compound & system & method & remark & shortest Ni-Si bond distance [Å] & length of the longest nickel–silicon bond [Å] & d(Ni–O_ads) [Å] \\
\hline
clean NiSi(010) slab (Miller indices referred to the Pnma cell with b shortest) & surface Ni atom (bonded to 4 Si, and to O of the adsorbate; 0.1 Å above the adsorbate-free surface's top heavy atom) beside intact adsorbed EtCOOH, areal coverage of 0.89 per square nanometer & r2SCAN+rVV10 & the thin slab distorts; the surface is metastable, as it has a lower form; at best metastable, as a reacted form is lower; a bond of the surface opens & 2.23 & 2.31 & 2.08 \\